Computed values

According to the learned potential PET-MAD, at its own relaxed structure and not DFT's, Cs2Pt6GeSi [Fm-3m] has a volume in a learned potential, at its own relaxed structure of 22.11 Å³ per atom, a formation energy in a learned potential, at its own relaxed structures of 0.146 eV per atom and an energy above rivals in a learned potential, at its own relaxed structures of 626 meV per atom.